Calculated properties

p(2×2)-reconstructed Si(100) (initially bare, buckled dimers) after an uptake of 10.2 Cl atoms nm⁻², one impact of a neutral 15 eV Ar atom, impinging normally, impact parameters 1.55 Å (Cl, 0.7 Å below the top) and 1.81 Å (Cl, 1.9 Å below the top), slab 0 K, depth below the host's uppermost atom, negative if above by r2SCAN molecular dynamics (remark: one trajectory, not a mean) → depth coordinate of the projectile at time 1.3 fs -2.67 Å, depth coordinate of the projectile at time 8.9 fs -2.02 Å, depth coordinate of the projectile at time 16.6 fs -1.37 Å, depth coordinate of the projectile at time 24.6 fs -0.73 Å, depth coordinate of the projectile at time 29.9 fs -0.35 Å, depth coordinate of the projectile at time 33.6 fs -0.11 Å